O dangling bond (backed by one Ge) with added H near the interface of GeO2 on Ge(001), 5.0 Å from interface 2 on the amorphous GeO2 side by HISS (remark: one site in one model; shallow levels aren't counted; a lower structure may be missing) => stable charge across the gap of Ge 0.00 e